the reaction HI* → H* + I* on Mo(110) precovered with 8.9 Cl per nm², 1.12 nm² cell
functional: rev-vdW-DF2
remark: the layer rearranges into a higher form than its reference, and a lower one may exist; the barrier may be too low, as DFT didn't follow the whole path
iodine-hydrogen distance in the activated complex (bond being broken): 1.96 angstrom
ν‡ (magnitude of the imaginary frequency, fixed slab): 704 cm^-1
q_Bader(ads) at the TS: -0.33 e
ZPE difference between transition state and initial state: -0.06 eV